Simulation summary

At the PBEsol level, triclinic Hf4 Mg3 Zr2 (P-1) shows a mean nearest-neighbour (NN) distance of hafnium for a coordination number of 12 of 3.139 Å.
According to r2SCAN, orthorhombic Hf6 In1 Sc2 (Immm) has a mean nearest-neighbour (NN) distance of hafnium for a coordination number of 12 of 3.163 Å.
At the r2SCAN level, HfZr2In9 (Fmmm) shows a mean nearest-neighbour (NN) distance of hafnium for a coordination number of 12 of 3.170 Å.
According to r2SCAN, Hf2Ti2In (Immm) has a mean nearest-neighbour (NN) distance of hafnium for a coordination number of 12 of 3.089 Å.
At the r2SCAN level, HfTi5In2 (Cmmm) shows a mean nearest-neighbour (NN) distance of hafnium for a coordination number of 12 of 2.988 Å.